Simulation summary

## NbPo2H (R3m, no. 160)
rev-vdW-DF2 results
hole eff. mass (directional harmonic avg.): 0.360 m0
polycrystalline shear modulus in the Voigt-Reuss-Hill approximation: 23.36 GPa
aggregate Young's modulus Y (VRH): 59.20 GPa
elastic tensor component C11: 130.1 GPa
elastic tensor component C12: 45.40 GPa